Calculated properties

rev-vdW-DF2 predicts that the neutral sulfur self-interstitial in trigonal niobium tungsten molybdenum sulfide NbWMoS<sub>6</sub> in No. 156 (36-site supercell) (remark: doubtful: the cell, or its vacuum, may be too small for this result) has a density of states within about 0.4 eV of the Fermi level of 0.295 states/eV per atom. HSE gives orthorhombic intermetallic TaAu<sub>5</sub> in No. 38 a density of states within about 0.4 eV of the Fermi level of 0.404 states/eV per atom.